First-principles data

K3SbSe3S [Cmc21] / HSE06 / calculated band gap: 2.5 eV
Li19Cu6Cl17 [Cmmm, #65] / r2SCAN, for the best-conducting or the mean polarisation (remark: above a zero of ε1 at 1.50 eV that is too damped to count) / energy of the lowest plasmon for the best-conducting or the mean polarisation: 17.35 eV
WI2F6 [Fmm2] / r2SCAN, from the optical spectrum / plasma energy of the free electrons: 3.57 eV
Ga3AsO6 [P-3] / r2SCAN+D4 / static dielectric constant: 10
Li2Se2 [P63/mmc] / r²SCAN / volume: 19 Å³/atom
Tb3AlSi3O12 [Ia-3] / r²SCAN (remark: 4f moments left out) / magnetic moment: 0.0 μB/atom
SnSb2Te [R3m, #160] / r2SCAN+rVV10 / width of the hyperbolic range of photon energy: 0.00 eV / chroma C*: 3 / lightness L*: 84 / redness a*: 0.00 / yellowness b*: -3 / share of sunlight that a flat surface absorbs: 37 %
defect chalcopyrite zinc indium selenide / r2SCAN+rVV10 / Fröhlich coupling α of the electrons: 0.42 / binding of the electrons' large polaron: 10.6 meV / Fröhlich coupling α of the holes: 0.85 / binding of the holes' large polaron: 21.9 meV / mean energy of the longitudinal polar phonons: 25 meV / static permittivity behind the polarons: 10.2
Hg4SbTe3 [P-43m, #215] / PBEsol, quasi-harmonic to first order / mean linear thermal expansion at 300 K by PBEsol: 6.3 10⁻⁶/K / mean linear thermal expansion from 300 to 1000 K by PBEsol: 6.8 10⁻⁶/K / mean Grüneisen parameter at 300 K by PBEsol: 0.65 / thermal pressure coefficient at 300 K by PBEsol: 0.79 MPa/K
KNb(BO3)2 [R-3] / r2SCAN+rVV10 / lowest optical vibration: 122 cm⁻¹ / highest vibration at Γ, with the longitudinal shift: 1435 cm⁻¹ / total width of the hyperbolic ranges: 459 cm⁻¹ / lowest polar vibration: 127 cm⁻¹
AgBiSCl2 [Cmcm, #63] / HSE06 / magnetic moment: 0.0 μB/atom
Na2TeI2Cl4 [C2/m, #12] / r2SCAN+rVV10 / formation energy: -1.1 eV/atom